Calculated properties

At the r2SCAN+rVV10 level, the (10-10) surface of ErAgTe2 (space group P3m1) shows a surface energy per unit area of 0.52 J/m2.

At the r2SCAN meta-GGA level, defect chalcopyrite mercury gallium selenide shows a largest principal value of the r2SCAN BTE lattice thermal conductivity tensor at room temperature of 2.09 W m⁻¹ K⁻¹.

According to r2SCAN meta-GGA, orthorhombic O5SrZr2 (space group Cmcm, no. 63) has a shear modulus of 59 GPa and a Young's modulus of 157 GPa.

According to r2SCAN meta-GGA, the (121) facet of orthorhombic Ga2LaMg5 (space group Immm, no. 71) has a surface energy per unit area of 0.86 J/m2.